Calculations on an isolated sheet of SnS$_2$ (bilayer, 180° twist, S on top of Sn) with LDA yield a valence band maximum below the vacuum level of 6.82 eV.

Calculations on a sheet of MoSeTe (two layers, parallel, Se over Te) with revTPSS (remark: doubtful) yield a valence band maximum below the vacuum level of 4.22 eV.

Calculations on an isolated sheet of WS$_2$ (parallel bilayer, S-on-S stacking) with HSE06@PBE yield a valence band maximum below the vacuum level of 5.74 eV.

Calculations on an isolated sheet of GaSe (parallel bilayer, Se-on-Se stacking) with HSE06 yield a valence band maximum below the vacuum level of 6.07 eV.